rev-vdW-DF2 predicts that an ordered monolayer of the phosphonic acid C12H27O3P (R-PO(OH)2 → RPO3* + H2, R = dodecyl) on adsorbate-free Mo(110) surface (4.77 molecules/nm², 1 per cell) (remark: this kind of calculation missed its lab check; such changes were mostly too negative) has an overlayer-induced change in work function ΔW of -1.32 eV. r²SCAN+rVV10 gives the reaction SiH3CH3(g) → SiH2CH3* + H* (dissociative adsorption) at two neighbouring top atoms (bare Si and bare Si) on H/Si(111) surface, H-covered everywhere but the reaction site (lateral cell area of 1.15 nm²) a difference in zero-point energy between the transition state and the adsorbed state of -0.03 eV, a zero-point energy correction to the transition-state energy relative to the separated reactants of -0.02 eV, a ΔE_ZPE of adsorption, prior to reaction of 0.01 eV and a zero-point vibrational contribution to the energy of reaction, with the separated reactants as the zero of energy and the product as the final state of 0.05 eV. r²SCAN-D4/SMD//B3LYP-D4 with no outer waters gives the aqueous conversion of [VO2Cl2]⁻ (tetrahedral, singlet) to [VO2Cl2(H2O)2]⁻ (octahedral, singlet) (balancing H2O in the liquid state) (remark: not checked against measurements) a standard-state Gibbs free energy change (25 °C) of 34.3 kJ/mol. LAK + Boltzmann transport with a constant relaxation time gives SrZnSb2 [Pnma] (r2SCAN structure, axes b < c < a) (remark: the same calculation in r2SCAN missed its lab check on Hall coefficients for a constant mean free path; without dispersion, so weakly bound layers or chains may lie too far apart; its Fermi surface is small, so slight doping could change this greatly) an ordinary Hall coefficient for B ∥ a and ωcτ ≪ 1 at 295 K (RH < 0 for electrons) of 1020 ×10⁻¹⁰ m³/C, an ordinary RH (B ∥ b, B → 0, 295 K) of -70.1 ×10⁻¹⁰ m³/C, an ordinary weak-field Hall coefficient at 295 K with the field along the c axis (negative for electron-like carriers) of 7.63 ×10⁻¹⁰ m³/C and a low-field ordinary Hall constant at 295 K, averaged over field directions (positive if hole-like) of 318 ×10⁻¹⁰ m³/C. rev-vdW-DF2 predicts that the reaction HBr* → Br* + H* on Si-terminated tetragonal WSi2(112) (remark: not checked against measurements) has a surface reaction energy ΔE, each adsorbate in its own cell of -1.87 eV. harmonic transition-state theory on rev-vdW-DF2 gives the dissociation of adsorbed CH₃C(C)O into adsorbed CH₃CC and O on Cu(111) (remark: this method missed its lab check on barriers) a 200 °C forward rate constant, log10(k/s⁻¹) of 0.8, a 300 °C forward rate constant, log10(k/s⁻¹) of 2.9, a 400 °C forward rate constant, log10(k/s⁻¹) of 4.3 and a log10 of the reverse rate coefficient in s⁻¹ per surface site at 300 °C, for unit coverages of the reacting species of 4.6. transition-state theory on HSE06-D3(BJ)//r²SCAN+rVV10 gives the reaction [C2H5O]* + Hf(NMe2)4 → NMe2* + [C2H5O]Hf(NMe2)3 (Hf(NMe2)4 = tetrakis(dimethylamido)hafnium) at a full inhibitor layer of ethanol (bound by EtOH + OH* → C2H5O* + H2O; 5.4 per nm²) on amorphous Al2O3 with 7.2 OH per nm² (1.11 nm² cell, gas at 10 Pa) (remark: not checked against measurements; from a constrained structure, not a true saddle; in the adsorbed product the ligand only bridges to the surface; one patch of a glass that a learned potential made; the products lie above the transition state; the separated products may be too high; the slab has a lower form; with estimated vibrations) a log10 of the site-normalised net rate (s⁻¹) at 150 °C, parallel reactions not considered of -11.3, a log10 of the site-normalised net rate (s⁻¹) at 250 °C, parallel reactions not considered of -10.2 and a log10 of the site-normalised net rate (s⁻¹) at 350 °C, parallel reactions not considered of -9.4. PBEsol predicts that an adatom of tantalum on the C40 TaSi₂(101̄1) surface whose outermost layer is silicon (top atoms rearranged into the most stable geometry found in the bulk-terminated surface cell) (remark: the same calculation in r2SCAN missed its lab check on pure metals' adatoms; its lowest form is Ta on Si's site plus Si adatom; a lower path may exist) has a barrier height for migration along the [010] direction of 1.54 eV, an activation energy for diffusion along [010] (formation + migration), stoichiometric crystal at 300 °C of 2.95 eV, a height of the saddle point above the unreconstructed defect for motion along [010] of 1.33 eV, a migration barrier across [010] of 1.64 eV, a Q⊥ (E_f + Em) for diffusion perpendicular to [010], stoichiometric crystal at 300 °C of 3.05 eV and a migration energy barrier Em across [010] with respect to the path's lowest metastable configuration of 1.43 eV. r2SCAN gives Ge_{Si} in 3C-carborundum (uncharged) a Ge displacement from the ideal lattice site of 0.00 Å. r²SCAN+rVV10 predicts that the reaction Si-O + H2O → Si-OH + H-O of one molecule with one Si-O bond in a-ZrSiO₄ (single reaction site chosen for low E_product, 1.62 Å bond, first shell of attacked Si: 4 O, of leaving O: 1 Si and 2 Zr, θ at O = 90° and 171° relative to the bond) (remark: barely checked against measurements; a learned potential made the glass; other bonds change too; probably about 0.2 eV too low, to judge by coupled cluster on molecules; the search is unsure in glasses with a metal; the attacked bond doesn't fully break; a higher saddle may lie on the way) has a transition-state energy relative to the gas-phase molecule and pristine glass of 0.16 eV. spin-polarized r²SCAN+rVV10 on geometries relaxed without spin predicts that a shorted capacitor of tetragonal (P4mm) BaTiO3 (001) between TiN(001) electrodes (16 cation planes thick, ending in TiO2 below and BaO above, rock-salt TiN strained to fit the film, abrupt single-domain model, polarized away from the top interface) (remark: the same calculation in HSE06 missed its lab check; the electrode is strained by up to 6.1%; carriers spilled into the film in r2SCAN+rVV10, so barriers and fields reflect a pinned band edge, not the interface; rough, as the potential in the film isn't linear) has an electron barrier height for polarization directed away from the interface of -0.49 eV, a Φn (P pointing toward the interface) of -0.07 eV, a hole Schottky barrier height with polarization pointing away from the interface of 2.71 eV and a φBp at the interface where P points from the film into the electrode of 2.30 eV. transition-state theory on optB88-vdW//r²SCAN+rVV10 predicts that the reaction HfCl4 → HfCl3* + Cl* on Ru(0001), with a quarter layer of O in hcp hollows (2×2) (1.01 nm² cell, gas at 10 Pa) (remark: r2SCAN+rVV10 missed its lab check on sticking probabilities) has a kB T² d ln k/dT for the reaction from the adsorbed state at 250 °C of 0.43 eV, a log k (base 10, k in s⁻¹) for the surface reaction from the adsorbed state at 250 °C of 8.6, a log10 of the rate constant of the reverse reaction in s⁻¹ at 250 °C of 9.5 and a log10 of the gross forward rate per site in s⁻¹ at 250 °C, not corrected for the reverse reaction of 4.1. ωB97X-D3(BJ) gives gaseous As(O)H2 (name: dihydridooxoarsenic) a zero-point energy correction of 0.470 eV. RPBE//r²SCAN+rVV10 gives the reaction C3H8(g) → CH(CH3)2* + H* (dissociative adsorption; CH(CH3)2 goes to the Al rest atom and H to the Al adatom) at an adatom and the nearest rest atom (bare Al and bare Al) on clean AlN(0001) surface with aluminum adatoms in a (2×2) arrangement (lateral cell area of 1.00 nm²) (remark: not checked against measurements) an adsorption energy of the reactant before it reacts (negative values mean binding) of 0.07 eV, an E_rxn (product vs. separated reactants) of 0.51 eV and a reaction energy relative to the separated reactants, product at the best site found of -0.28 eV. ωB97M-V//ωB97X-D3(BJ) gives gaseous IF4 (name: iodine tetrafluoride) (remark: not checked against measurements) a vertical ionization energy of 11.50 eV, an adiabatic ionisation potential (AIP) of 9.68 eV, a vertical first electron affinity of 3.45 eV, an AEA of 4.77 eV and an anion vertical electron detachment energy (VEDE) of 5.35 eV. HSE06 predicts that Zr_{Ta} in ferroelectric lithium metatantalate has a highest stable charge state of 3 e and a lowest charge state that is stable of -1 e. r²SCAN ΔSCF on HSE06 geometries predicts that an O atom (bonded to 1 Hf at 2.02 Å and 2 Zr at 2.16 to 2.23 Å; 1.9 Å into the amorphous Hf0.5Zr0.5O2 from the SiO2/Hf0.5Zr0.5O2 interface nearest the channel's lower face) in a stack of Hf₀.₅Zr₀.₅O₂/SiO₂ on a (001)-oriented silicon substrate (remark: atoms' shifts narrowly missed their lab check; one small model of the interface; includes this model's interface dipole) has a ΔBE(O 1s) vs. the interior mean of the a-SiO₂ on the channel's top surface of -1.85 eV. HSE06 on r²SCAN geometries predicts that As-doped 4H-SiC (P6₃mc, 1.56% of C sites substituted, 7.6×10²⁰ cm⁻³) (r2SCAN cell dimensions of the dopant-free crystal, periodic neutral dopants, h site 4-fold coordinated by Si, local point group 3m, spin-orbit effects excluded) (remark: this method missed its lab check; another form is close in energy, and other methods may prefer it) has an optical effective mass for the same electron doping modeled by a rigid Fermi-level shift in the undoped host of 0.412 mₑ and a bare plasma frequency ωp of the pristine host under rigid-band n-type doping to the same carrier density of 1.59 eV. LAK + Landauer transport gives bcc-Mo(110)/TaN/bcc-Mo(110) with a roughly 5 Å melt-quenched TaN layer (lowest-energy structure of 3 small-cell samples, stack written from bottom to top, close-packed directions parallel) (remark: the same calculation in r2SCAN missed its lab check on sharp joins of pure metals; a learned potential made the glass; the film has reacted with the leads) a resistance-area product of 2.68 fΩ m², an average reflection probability R of 74.9 % and an area-normalized Landauer conductance of 0.2799 ×10¹⁵ S/m². RPBE-D3//r²SCAN+rVV10 gives benzene adsorbed on amorphous HfO2 with 6.7 OH per nm² (molecular adsorbate, areal density 0.84 nm⁻²) (remark: not checked against measurements; one small patch, and a learned potential made the glass) an E_ads (negative for stable adsorption) of -0.77 eV. HSE06 predicts that a single nitrogen vacancy near the interface of fully strained Al₀.₂₅Ga₀.₇₅N on (0001)-oriented GaN (1.6 Å into the Al0.25Ga0.75N from interface 2, the N face, (000-1), of GaN against Al0.25Ga0.75N, at a site bonded to 1 Al + 3 Ga) (remark: one site in one model) has a total spin magnetic moment (q = +1) of 0.00 Bohr magnetons and a minimum Ga–Ga distance across the vacancy (q = +1) of 3.16 Å. PBEsol predicts that tetragonal (P42/nmc) Hf0.5Zr0.5O2 with B on 6.25% of the cation sites and compensating vacancies on 1.56% of the O sites (stress-free, one quasi-random Hf15Zr15B2O63 cell) (remark: the same calculation in r2SCAN+rVV10 missed its lab check; the tetragonal cell is distorted, and is tetragonal only on average) has an orientationally averaged static dielectric constant, clamped cell of 29.7, a lowest principal clamped static permittivity ε^S of 25.1, an ε2^S (static, ε1^S ≤ ε2^S ≤ ε3^S, principal values) of 29.2 and a largest principal low-frequency dielectric constant, clamped (fixed strain) of 34.8. r2SCAN predicts that a Zn atom (bonded to 5 O; to 4 O without the defect; 2.82 Å from the defect) at interstitial H (charge +1; as a hydroxyl; nearest metals Zn at 2.2 Å, Zn at 2.3 Å, In at 2.7 Å, In at 2.7 Å and In at 2.8 Å) in amorphous In-Ga-Zn oxide (In:Ga:Zn = 4:1:1) (remark: not checked against measurements; a learned potential made the glass; includes a lasting rearrangement of the glass; without the cell's charged background, about 0.2 eV higher per unit of positive charge; with the core hole its sign may differ) has a Zn 1s XPS binding energy shift (initial-state approximation) referenced to the mean of all Zn sites in the defect-free film of -0.34 eV and a change in the atom's initial-state Zn 1s binding energy on introducing the defect of -0.08 eV. DD-RSH-CAM gives Fe_{Ga} in wurtzite gallium mononitride [P6₃mc] (remark: this method missed its lab check on levels) a luminescence band width at 300 K for capture of a hole by the defect with charge -1 of 0.54 eV. PBEsol ΔSCF on r²SCAN+rVV10 geometries predicts that a surface Co atom (bonded to 9 Co, and to Cl of the adsorbate; 0.1 Å above the adsorbate-free surface's top heavy atom; one of 6 alike) beside reacted BCl3 (split into BCl (on Co) and 2 × Cl (on Co)) on bare Co(0001) slab (1.19 nm⁻² coverage) (remark: its lab check passed, but had no case like this; other products may be lower; about the mean of a spin-split line) has a ΔBE(Co 2p3/2) vs. the substrate peak of -0.20 eV. HSE06 on r²SCAN+rVV10 geometries gives P21/c ZrO₂ with 6.25% of the cations replaced by La and 6.25% by Nb (fully relaxed, single Zr₂₈La₂Nb₂O₆₄ SQS) (remark: not checked against measurements) a relative energy with respect to the ferroelectric Pca2_1 phase of -40.3 meV per formula unit. HSE06 (relaxed in HSE06) gives N on O's site in amorphous InGaZnO4 (at an O site originally bonded to Ga at 1.82 Å, Zn at 2.01 Å, In at 2.11 Å, Fermi level at the conduction band minimum, against ½N2 and ½O2) (remark: a learned potential made the glass; not checked against measurements, and a related check on crystals missed; one site in one model) a defect formation energy, q = +1 of 5.37 eV, a defect formation energy, q = 0 of 4.68 eV and a defect formation energy, q = -1 of 3.40 eV. r²SCAN on r²SCAN+rVV10 geometries gives the reaction Si-O + H2O → Si-OH + H-O of one molecule with one Si-O bond in amorphous SiO2 (lowest found in a search over such bonds) (remark: barely checked against measurements; a learned potential made the glass; probably about 0.2 eV too low, to judge by coupled cluster on molecules; the attacked bond doesn't fully break) a transition-state energy relative to the gas-phase molecule and pristine glass of 0.55 eV. rev-vdW-DF2 on r²SCAN+rVV10 geometries gives the reaction Si-O + HBr → Si-Br + H-O of one molecule with one Si-O bond in Si₃₂C₁₆O₄₈H₃₂ supercell representing OSG (SiCOH) with one CH₂ bridge per three oxygen bridges (minimum over the sampled bonds of this type) (remark: barely checked against measurements; the glass is a bond-switching model; probably about 0.2 eV too low, to judge by coupled cluster on molecules; the attacked bond doesn't fully break) a transition-state energy relative to the gas-phase molecule and pristine glass of 0.75 eV. LAK on r²SCAN geometries gives a Zn atom (bonded to 4 O; 3.14 Å from the defect) at interstitial H (charge -1; as a hydroxyl; nearest metals In at 2.6 Å, In at 2.6 Å, In at 2.8 Å, Zn at 3.1 Å and In at 3.2 Å) in amorphous In-Ga-Zn oxide (In:Ga:Zn = 2:2:1) (remark: such values missed their lab check; a learned potential made the glass; metals trap two of the electrons, and in HSE06 such forms are almost never as stable as charge +1; includes a lasting rearrangement of the glass) a ⁶⁷Zn quadrupole coupling C_Q (eQV_zz/h) of -29.8 MHz. HSE06 gives a V_O–2H complex near the a-SiO₂/a-InGaZnO₄ interface in model 2 (5.7 Å from interface 2 on the amorphous SiO₂ side) (remark: one site in one model; not checked against measurements) a binding energy of 2 H relative to free atoms (positive = bound), in charge state +2 before and after of 4.42 eV, a binding energy of 2 H relative to free atoms (positive = bound), in charge state 0 before and after of 6.58 eV and a passivation energy gain relative to 2 free H atoms (positive = bound), for the Fermi level at EC in a-InGaZnO₄ of 6.58 eV. ωB97M-V//ωB97X-D3(BJ) gives the gas-phase dissociation SiMeI⁻ → SiMe⁻ + I (remark: not checked against measurements) a 0 K dissociation energy of 3.46 eV.